Calculated properties

In2O3 in the amorphous state, O atom (bonded to 4 In; 2.93 Å from the defect) at interstitial H (charge +1; as a hydroxyl; nearest metals In at 2.6 Å, In at 2.6 Å, In at 2.6 Å, In at 3.1 Å and In at 3.5 Å)
functional: HSE06 on r²SCAN geometries
remark: such values missed their lab check; a learned potential made the glass; the sign means little, as η is near 1
¹⁷O QCC (C_Q): 1.76 MHz